DFT results

## tetragonal Ba2Sr2Zr2SnPbO12 (space group P-4m2)
DFT-PBEsol results
remark: doubtful
reciprocal of the direction-averaged inverse hole effective mass: 1.162 m_e

## wurtzite GaAs (space group P63mc), (10-10) surface, 3.4 Å film
HSE06@PBE results
calculated lowest direct bandgap: 2.637 eV
experiment: bulk GaAs (zincblende, F-43m): band gap = 1.42 eV (298 K)

## monoclinic Hf2MnAs2 (space group Cm)
DFT-PBEsol results
D(E) averaged from about 0.4 eV below to about 0.4 eV above EF: 0.610 states/eV per atom
near-EF spin polarization: 1.70 %
largest local magnetic moment (spin contribution): 2.352 μB
enthalpy of mixing ΔH_mix from the C2/m end members Mn3As2 and Hf3As2: -73.99 meV per atom

## monoclinic TaWMoP3 (space group Cm)
vdW-DF-C09 results
remark: doubtful: it includes the strain energy of another functional's geometry
E_form: -0.69 eV/atom

## cubic SnS2 (space group Fd-3m)
PBE+D3(BJ) results
longitudinal acoustic velocity (polycrystalline average): 4.278 km/s
polycrystalline transverse sound velocity: 2.548 km/s
Debye temperature from elastic constants: 293.1 K

## monoclinic B12P6As3BiSb2 (space group Pm), neutral As-on-B antisite (site 9 of 9), 24-atom supercell, referenced to the pure elements
rSCAN results
remark: doubtful: it includes the strain energy of another functional's geometry
E_f: 3.29 eV

## trigonal Ge7C (space group P3m1)
DFT (r2SCAN) results
lattice parameter a: 3.826 angstrom
lattice parameter c: 12.69 angstrom

## tetragonal SnSi3 (space group P-4m2), neutral Sn-on-Si antisite (next to 2 Si and 2 Sn), 32-atom simulation cell, Si-rich chemical potentials
MACE-MPA-0 (machine-learned potential) results
E_f: -0.23 eV